Simulation summary

transition-state theory on rev-vdW-DF2//r²SCAN+rVV10 predicts that the reaction TiI4 → TiI3* + I* at a full inhibitor layer of butanethiol (bound by BuSH → C4H9S* + ½ H2; 5.6 per nm²) on clean (100)-oriented TiN surface (lateral cell area 1.78 nm², under 10 Pa of gas) (remark: not checked against measurements; from a constrained structure, not a true saddle; its electronic state is in doubt; the final products' energy is unknown; the inhibitors move aside, over an unknown barrier; the reference layer relaxed to a lower form; with estimated vibrations) has a log10(net TOF / s⁻¹) at 250 °C, without competing reactions of -34.6, a log10(net TOF / s⁻¹) at 400 °C, without competing reactions of -27.2 and a log10(net TOF / s⁻¹) at 550 °C, without competing reactions of -22.5.

transition-state theory on HSE06-D3(BJ)//r²SCAN+rVV10 gives the reaction O-H* + Hf(NMe2)4 → O-Hf(NMe2)3* + HNMe2 (Hf(NMe2)4 = tetrakis(dimethylamido)hafnium) at a full inhibitor layer of isopropanol (bound by iPrOH + OH* → C3H7O* + H2O; 5.0 per nm²) on amorphous HfO2 with 6.7 OH per nm² (1.19 nm² cell, gas at 10 Pa) (remark: not checked against measurements; from a constrained structure, not a true saddle; one patch of a glass that a learned potential made; the final products' energy is unknown; with estimated vibrations) a log10(net TOF / s⁻¹) at 150 °C, without competing reactions of -49.0, a log10(net TOF / s⁻¹) at 250 °C, without competing reactions of -40.7 and a log10(net TOF / s⁻¹) at 350 °C, without competing reactions of -35.0.

transition-state theory on rev-vdW-DF2//r²SCAN+rVV10 gives the reaction [C6H6N]* + HfCp2Me2 → Me* + [C6H6N]Hf(C5H5)2Me* (HfCp2Me2 = bis(cyclopentadienyl)dimethylhafnium) at a full inhibitor layer of aniline (bound by aniline → C6H6N* + ½ H2; 1.9 per nm²) on bare Ru(0001) (1.57 nm² cell, gas at 10 Pa) (remark: not checked against measurements; from a constrained structure, not a true saddle; the product can fall back, so it assumes a further step that takes 1 s; with estimated vibrations) a log10(net TOF / s⁻¹) at 150 °C, without competing reactions of 1.9, a log10(net TOF / s⁻¹) at 250 °C, without competing reactions of -1.3 and a log10(net TOF / s⁻¹) at 350 °C, without competing reactions of -3.4.

transition-state theory on optB88-vdW//r²SCAN+rVV10 predicts that the reaction [C4H9S]* + WOCl4 → Cl* + [C4H9S]WOCl3 at a full inhibitor layer of butanethiol (bound by BuSH → C4H9S* + ½ H2; 6.1 per nm²) on clean W(110) (lateral cell area 1.48 nm², under 10 Pa of gas) (remark: not checked against measurements; from a constrained structure, not a true saddle; the adsorbed precursor is ionized, so this holds only at about one per cell; the top may be a constrained point on the way into the layer; with estimated vibrations) has a log10(net TOF / s⁻¹) at 250 °C, without competing reactions of -32.2, a log10(net TOF / s⁻¹) at 400 °C, without competing reactions of -25.0 and a log10(net TOF / s⁻¹) at 550 °C, without competing reactions of -20.5.